In experiments on SiO2 (phase not stated), the mean surface energy is 0.307 J/m² (silica). At the PBEsol level, the (110) surface of stishovite (SiO<sub>2</sub>) (#136) (film thickness 5.9 Å) shows a specific surface energy of 1.09 J/m2.
According to PBE, the (0001) surface of TaGe2 (P6222) (9.0 Å film) (remark: doubtful: it includes the strain energy of another functional's geometry) has a specific surface energy of 1.69 J/m2.
At the PET-OMat-S (machine-learned potential) level, the (001) orthorhombic ordered W<sub>0.5</sub>Mo<sub>0.5</sub> surface (#74) (film thickness 4.5 Å) shows a specific surface energy of 2.83 J/m2.
At the PET-MAD-S 1.6 (machine-learned potential) level, the (100) surface of FeB-type TiSi (Pnma) (9.7 Å film) shows a specific surface energy of 2.66 J/m2.
At the PBEsol level, the (110) tetragonal SnS<sub>2</sub> surface (#122) (film thickness 7.8 Å) shows a specific surface energy of 0.60 J/m2.
At the PBE level, the (100) surface of WRuO4 (Cmmm) (13.6 Å film) shows a specific surface energy of 1.17 J/m2.
At the PBEsol level, the (10-10) trigonal Sc<sub>2</sub>InN<sub>3</sub> surface (#164) (film thickness 8.4 Å) shows a specific surface energy of 2.91 J/m2.
At the LDA level, the (001) surface of SnSi2O6 (C2/c) (10.2 Å film) (remark: doubtful: it includes the strain energy of another functional's geometry) shows a specific surface energy of 1.89 J/m2.
According to PET-OMat-S (machine-learned potential), the (10-10) surface of Nb2C (P-3m1) (13.6 Å film) has a specific surface energy of 2.76 J/m2.
At the PBE level, the (100) tetragonal Ga<sub>2</sub>AlAs<sub>3</sub> surface (#119) (film thickness 10.2 Å) shows a specific surface energy of 0.63 J/m2.
Experimentally, TiO2 (rutile, P42/mnm) has a mean surface energy of 2.2 J/m² (anhydrous surface). According to LDA, the (010) surface of TiO2 (Pnma) (7.5 Å film) (remark: doubtful: it includes the strain energy of another functional's geometry) has a specific surface energy of 0.57 J/m2.
According to revPBE, the (010) double perovskite MgLa<sub>2</sub>TiO<sub>6</sub> surface (film thickness 11.1 Å) (remark: doubtful: it includes the strain energy of another functional's geometry) has a specific surface energy of 0.95 J/m2.
According to r2SCAN, the (111) cubic NiAg<sub>3</sub> surface (#221) (film thickness 6.8 Å) (remark: doubtful: it includes the strain energy of another functional's geometry) has a specific surface energy of 1.06 J/m2.
According to PBE, the (11-20) hexagonal WN surface (#187) (film thickness 7.1 Å) (remark: doubtful: it includes the strain energy of another functional's geometry) has a specific surface energy of 1.82 J/m2.
At the PBEsol level, the (11-20) hexagonal TiTaSi<sub>2</sub> surface (#187) (film thickness 5.8 Å) shows a specific surface energy of 2.09 J/m2.
At the WC level, the (110) cubic PbGe surface (#216) (film thickness 6.8 Å) (remark: doubtful: it includes the strain energy of another functional's geometry) shows a specific surface energy of 0.55 J/m2.